Computed values

Compound & Case & Theory & Remark & Result \\
\hline
O-site vacancy in 14:1 In:Si amorphous oxide (cation atomic ratio) & mean across 4 O positions with 3-fold coordination by In & DFT-HSE06 & a learned potential made the glass; not checked against measurements & lowest single-hop barrier (charge +2, the vacancy moves) 0.30 eV \\
interstitial F in amorphous In-Zn oxide (In:Zn = 1:3) & mean over sites & DFT-HSE06 & a learned potential made the glass; not checked against measurements; a lower hop is often missed; one hop doesn't show how mobile it is & lowest single-hop barrier (charge -1, F moves to another place) 0.80 eV \\
F interstitial in an amorphous In-Ga mixed oxide (In:Ga = 2:1 by moles of metal) & averaged over sites & DFT-r2SCAN & a learned potential made the glass; not checked against measurements; a lower hop is often missed; one hop doesn't show how mobile it is & lowest single-hop barrier (charge -1, F moves to another place) 0.96 eV \\
chlorine interstitial (Cl_i) in amorphous InGaZnO4 & averaged over sites & DFT-HSE06 & a learned potential made the glass; not checked against measurements; a lower hop is often missed; one hop doesn't show how mobile it is & lowest single-hop barrier (charge -1, Cl moves to another place) 1.21 eV \\
substitutional F on the O site in amorphous Ga-Zn-O (Ga:Zn = 1:2) & averaged over sites & HSE06 (relaxed in HSE06) & a learned potential made the glass; not checked against measurements; a lower hop is often missed; one hop doesn't show how mobile it is; the sites that gave a value needn't be typical & lowest single-hop barrier (charge +1, F moves to another place) 1.74 eV \\
interstitial Cl in amorphous In-Ga oxide (In:Ga = 1:5) & mean over sites & DFT-HSE06 & a learned potential made the glass; not checked against measurements; a lower hop is often missed; one hop doesn't show how mobile it is & lowest single-hop barrier (charge -1, Cl moves to another place) 1.27 eV \\
interstitial O in amorphous In-Ga-Zn-O with an In:Ga:Zn atomic ratio of 5:1:6 & averaged over sites & DFT-HSE06 & a learned potential made the glass; not checked against measurements; it may sooner change its charge at most sites; a lower hop is often missed & lowest single-hop barrier (charge 0, the O-O bond passes to another pair of O) 1.47 eV \\
interstitial O2 molecule in In2O3 (amorphous) & sites beside voids, averaged & DFT-r2SCAN & a learned potential made the glass; not checked against measurements; it may sooner change its charge at most sites; a lower hop is often missed; one hop doesn't show how mobile it is; the sites that gave a value needn't be typical & lowest single-hop barrier (charge 0, O2 moves to another place) 1.38 eV \\
F interstitial in an amorphous In-Ga mixed oxide (In:Ga = 1:1 by moles of metal) & mean over 4 sites with 3 In around the defect's anion & DFT-HSE06 & a learned potential made the glass; not checked against measurements; a lower hop is often missed; one hop doesn't show how mobile it is & lowest single-hop barrier (charge -1, F moves to another place) 0.79 eV \\
O interstitial in an amorphous In-Zn mixed oxide (In:Zn = 2:1 by moles of metal) & averaged over sites & DD-PBE0 & a learned potential made the glass; not checked against measurements; it may sooner change its charge at most sites; a lower hop is often missed & lowest single-hop barrier (charge -2, the spare oxide ion moves on) 0.96 eV; lowest single-hop barrier (charge 0, the O-O bond passes to another pair of O) 1.45 eV \\
O-site vacancy in 5:1 In:Ti amorphous oxide (cation atomic ratio) & averaged over sites & DD-PBE0 & a learned potential made the glass; not checked against measurements; only 9 of 24 sites gave a value; in r2SCAN it would probably ionise first at most sites; a larger cell would probably lower r2SCAN's barrier at most sites & lowest single-hop barrier (charge 0, the vacancy moves) 1.47 eV \\
H interstitial in an amorphous In-Nb mixed oxide (In:Nb = 5:1 by moles of metal) & averaged over sites & DFT-HSE06 & a learned potential made the glass; not checked against measurements & lowest single-hop barrier (charge +1, the proton moves to another O) 0.67 eV \\
H interstitial in an amorphous Ga-Sn mixed oxide (Ga:Sn = 1:1 by moles of metal) & averaged over sites & DD-PBE0 & a learned potential made the glass; not checked against measurements; only 5 of 12 sites gave a value & lowest single-hop barrier (charge -1, from H on metal to a hydroxyl) 0.67 eV \\
F on O's site in amorphous In-Ga-Zn oxide (In:Ga:Zn = 2:1:3) & mean over sites & DFT-HSE06 & a learned potential made the glass; not checked against measurements; a lower hop is often missed; one hop doesn't show how mobile it is & lowest single-hop barrier (charge +1, F moves to another place) 1.76 eV \\
substitutional Cl on the O site in amorphous Ga-Zn-O (Ga:Zn = 1:1) & averaged over sites & HSE06 (relaxed in HSE06) & a learned potential made the glass; not checked against measurements; a lower hop is often missed; one hop doesn't show how mobile it is & lowest single-hop barrier (charge +1, Cl moves to another place) 1.59 eV \\
O-site vacancy in 2:1 Sn:Zn amorphous oxide (cation atomic ratio) & averaged over sites & HISS & a learned potential made the glass; not checked against measurements; only 4 of 12 sites gave a value; in r2SCAN it would probably ionise first at most sites; a larger cell would probably lower r2SCAN's barrier at most sites & lowest single-hop barrier (charge 0, the vacancy moves) 2.83 eV \\